| Crystal | System | Theory | Remark | Result |
|---|---|---|---|---|
| H-terminated Si(110) | reaction SiH4(g) + H* → SiH3* + H2(g) (exchange with a surface group; the molecule's Si atom gives one of its own H atoms to the leaving group, and takes the surface's) at a surface Si atom, slab model with a 1.25 nm² lateral cell | transition-state theory on RPBE//r2SCAN+rVV10 | not checked against measurements | common logarithm of the barrier-crossing frequency per free site, in s⁻¹, from the gas at 1 Torr and 400 °C -11.9; common logarithm of the barrier-crossing frequency per free site, in s⁻¹, from the gas at 1 Torr and 600 °C -7.8; common logarithm of the barrier-crossing frequency per free site, in s⁻¹, from the gas at 1 Torr and 800 °C -5.1; common logarithm of the barrier-crossing frequency per free site, in s⁻¹, from the gas at 1 Torr and 1000 °C -3.3 |
| α-cristobalite SiO₂ cut along the (101) plane and hydroxylated to 4.9 Q³ Si–OH groups per nm² | etch step (*O)3GeF + HCl(g) → (*O)2GeClF + *OH (HCl breaking the Ge-O back bond; Ge in place of the reacting Si atom), simulation box with 1.63 nm² in-plane area | transition-state theory on HSE06-D3(BJ)//r2SCAN+rVV10 | r2SCAN+rVV10 missed its lab check on barriers | log10 of the elementary-step rate per free surface site in s⁻¹ from the gas at p = 1 Torr and T = 25 °C -8.6; log10 of the elementary-step rate per free surface site in s⁻¹ from the gas at p = 1 Torr and T = 250 °C -3.9; log10 of the elementary-step rate per free surface site in s⁻¹ from the gas at p = 1 Torr and T = 600 °C -1.3; log10 of the elementary-step rate constant in s⁻¹ from the adsorbed state at T = 25 °C -3.6; log10 of the elementary-step rate constant in s⁻¹ from the adsorbed state at T = 250 °C 2.8; log10 of the elementary-step rate constant in s⁻¹ from the adsorbed state at T = 600 °C 6.2 |